Calculated properties

Calculations on tetragonal TiNi15Sb4 (P4/mmm) with r2SCAN yield a ⟨q_Bader⟩(Ti) of 1.46 e, a ⟨q_Bader⟩(Ni) of -0.18 e and a ⟨q_Bader⟩(Sb) of 0.30 e. With r2SCAN, we obtain for cubic Ra2AcOsO6 (Fm-3m) a ⟨q_Bader⟩(Ra) of 1.61 e, a ⟨q_Bader⟩(Ac) of 2.19 e, a ⟨q_Bader⟩(Os) of 2.36 e and a ⟨q_Bader⟩(O) of -1.30 e. With r2SCAN, we obtain for rhombohedral Y2Fe15Al2 (R-3m) a ⟨q_Bader⟩(Y) of 1.65 e, a ⟨q_Bader⟩(Fe) of -0.34 e and a ⟨q_Bader⟩(Al) of 0.92 e. Calculations on tetragonal CmZnAsO (P4/nmm) with r2SCAN yield an average Bader charge of Cm of 1.98 e, a ⟨q_Bader⟩(Zn) of 0.51 e, a ⟨q_Bader⟩(As) of -1.17 e and a ⟨q_Bader⟩(O) of -1.33 e. Calculations on orthorhombic palladium disulfide with r2SCAN+rVV10 yield a ⟨q_Bader⟩(Pd) of 0.40 e and a ⟨q_Bader⟩(S) of -0.20 e. Calculations on MnScCl5 (C2/c) with r2SCAN+U+rVV10 yield a ⟨q_Bader⟩(Mn) of 1.44 e, a ⟨q_Bader⟩(Sc) of 2.03 e and a ⟨q_Bader⟩(Cl) of -0.69 e. Calculations on tetragonal K4AgBr5 (I4) with r2SCAN+rVV10 yield a ⟨q_Bader⟩(K) of 0.83 e, a ⟨q_Bader⟩(Ag) of 0.53 e and a ⟨q_Bader⟩(Br) of -0.77 e. With r2SCAN, we obtain for La2Pd4Ge3As (P4mm) a ⟨q_Bader⟩(La) of 1.61 e, a ⟨q_Bader⟩(Pd) of -0.53 e, a ⟨q_Bader⟩(Ge) of -0.16 e and a ⟨q_Bader⟩(As) of -0.61 e.